With transition-state theory on r²SCAN+rVV10, we obtain for the reaction Ru(tmm)(CO)3 → Ru(tmm)(CO)2* + CO (Ru(tmm)(CO)3 = tricarbonyl(trimethylenemethane)ruthenium) on clean a-HfO2 surface (1.19 nm² slab cell, gas phase at 10 Pa) (remark: one patch of a glass that a learned potential made) a Arrhenius activation energy of desorption of the gaseous product (250 °C) of 0.26 eV, a log10 of the prefactor of desorption of the gaseous product in s⁻¹ (250 °C) of 15.0 and a log10 of the rate constant of desorption of the gaseous product in s⁻¹ (250 °C) of 12.5.